DFT results

r2SCAN+rVV10 run on AlGa2BAs4 (space group Cm) finished: volume = 20 Å^3/atom